First-principles data

HSE03+SOC gives Cu₂B₂S₂TeSe (C2, monoclinic) a mean electron effective mass of 0.39 m_e.
MS2 gives a 2D sheet of β-arsenic telluride (R3̄m, rhombohedral) (2-layer slab) a mean electron effective mass of 0.06 m_e.
r2SCAN+D3(BJ)-ATM+SOC predicts that a 2D sheet of SnTeS₄ (C2/m, monoclinic) (2-layer slab) (remark: doubtful) has a mean electron effective mass of 0.41 m_e.
r2SCAN meta-GGA predicts that Y₃AsP₂O₁₂ (C222, orthorhombic) has a mean electron effective mass of 0.69 m_e.
r2SCAN meta-GGA gives Fr₂KCl₃ (P3̄m1, trigonal) a mean electron effective mass of 0.43 m_e.
TASK gives YScAlInN₄ (P2/m, monoclinic) a mean electron effective mass of 0.51 m_e.
HSE06 hybrid DFT predicts that Be3HgTe2S2 (Cmm2) has a mean electron effective mass of 0.20 m_e.
DFT (PBEsol) gives LuBiO₄ (P2/c, monoclinic) a mean electron effective mass of 0.22 m_e.
HSE06+D3 gives a 2D sheet of In₂TeSe (P3̄m1, trigonal) (1 monolayer) a mean electron effective mass of 0.18 m_e.
SCAN+rVV10 predicts that AuHgS (C2/m, monoclinic) has a mean electron effective mass of 0.21 m_e.
r2SCAN meta-GGA gives Cs₄Cl₃Br (I4/mmm, tetragonal) a mean electron effective mass of 0.41 m_e.
r2SCAN meta-GGA predicts that a 2D sheet of SnZrO₃ (R3̄, rhombohedral) (1 monolayer) (remark: doubtful) has a mean electron effective mass of 1.60 m_e.
rVV10 gives CaS₂C₂O₆F₆ (R3̄, rhombohedral) a mean electron effective mass of 0.91 m_e.
PBEsol+D3(BJ) predicts that magnesium orthogermanate (R3̄, rhombohedral) has a mean electron effective mass of 0.38 m_e.
r2SCAN meta-GGA gives strontium metasilicate (R3̄m, rhombohedral) a mean electron effective mass of 0.45 m_e.
DFT (PBEsol) gives Al₃GaTeSeS₂ (Pm, monoclinic) a mean electron effective mass of 0.57 m_e.
r2SCAN meta-GGA gives RhAsP (P21/c) a mean electron effective mass of 1.86 m_e.
SG4 predicts that NbS₂F₂ (P1̄, triclinic) (remark: doubtful) has a mean electron effective mass of 2.52 m_e.
WC predicts that Lu₂Cu₂SrPbSe₆ (Amm2, orthorhombic) (remark: doubtful) has a mean electron effective mass of 0.54 m_e.
r2SCAN meta-GGA gives CsLaTe2 (R-3m) a mean electron effective mass of 0.57 m_e.
DFT-LDA predicts that rubidium calcium fluoride (P4/mbm, tetragonal) has a mean electron effective mass of 0.49 m_e.
DFT (PBEsol) predicts that Mg₃CdSeTe₃ (Amm2, orthorhombic) has a mean electron effective mass of 0.15 m_e.
r2SCAN meta-GGA gives Sr₂PbC₃O₉ (C2, monoclinic) (remark: doubtful) a mean electron effective mass of 1.38 m_e.
r2SCAN+D3(BJ) gives ScClI2 (C2/m) (remark: doubtful) a mean electron effective mass of 1.56 m_e.
r2SCAN+D3(BJ) gives a 2D sheet of Cu₂HfSe₃ (P2₁/m, monoclinic) (2-layer slab) a mean electron effective mass of 0.34 m_e.
r2SCAN+D3(BJ)-ATM predicts that B3N2P (I-4m2) has a mean electron effective mass of 0.43 m_e.
r2SCAN-L gives W2S3Te (Cm) a mean electron effective mass of 0.54 m_e.
WC gives BiSbOS₂ (Cm, monoclinic) a mean electron effective mass of 0.21 m_e.
r2SCAN+D3(BJ) gives a 2D sheet of RhTeCl (C2/m, monoclinic) (2-layer slab) a mean electron effective mass of 0.45 m_e.
r2SCAN meta-GGA predicts that Na₅HClF₃ (Cm, monoclinic) has a mean electron effective mass of 0.70 m_e.
HSE06 hybrid DFT predicts that Li2ZnSiSeSTe2 (P1) (remark: doubtful) has a mean electron effective mass of 0.30 m_e.
DFT-LDA gives ZrSnS₄ (C2/c, monoclinic) a mean electron effective mass of 0.66 m_e.